Simulation summary

monoclinic Ga2Al4P3As3 in Pm, (001) biaxial strain, ε = -1% by GFN1-xTB (tight binding) -> ΔE vs. the undeformed cell 1.979 meV/atom, mean in-plane normal stress in the tension-positive convention -1.478 GPa